Simulation summary

At the PBEsol ΔSCF on r²SCAN geometries level, a Hf atom (bonded to 6 O at 2.01 to 2.30 Å; 3.1 Å into the monoclinic HfO2(001) from the electrode's outer plane) in a stack of monoclinic-phase HfO2(001) capacitor with TaN(001) electrodes (remark: atoms' shifts narrowly missed their lab check; one small model of the interface; the stack has a lower, rebuilt form; a final state screened by an electron from the metal, up to 1 eV under the poorly screened one; the oxide's binding energies are probably too high) shows a Hf 4f binding energy relative to gas-phase HfF4 (solid referenced to the Fermi level, gas to the vacuum level) of -8.36 eV.
At the LAK ΔSCF on r²SCAN geometries level, a Hf atom (bonded to 1 F at 2.02 Å and 5 O at 2.02 to 2.19 Å; bonded to the added F; 3.1 Å into the monoclinic HfO2(010) from the electrode's outer plane) at F on O's site (1.6 Å into the monoclinic HfO2(010) from the electrode's outer plane) in a stack of m-phase HfO2(010) film between TiN(001) contacts with 7.5 added oxygen atoms per square nanometer (remark: atoms' shifts narrowly missed their lab check; one small model of the interface; the oxide's binding energies are probably too high) shows a Hf 4f binding energy relative to gas-phase HfF4 (solid referenced to the Fermi level, gas to the vacuum level) of -8.30 eV.
At the r²SCAN ΔSCF level, a Hf atom (bonded to 6 O at 2.04 to 2.16 Å; 2.9 Å into the amorphous HfO2 from the electrode's outer plane) in a stack of a-HfO2 with Pt(111) top and bottom electrodes (remark: atoms' shifts narrowly missed their lab check; one small model of the interface; the stack has a lower, rebuilt form; the oxide's binding energies are probably too high) shows a Hf 4f binding energy relative to gas-phase HfF4 (solid referenced to the Fermi level, gas to the vacuum level) of -9.90 eV.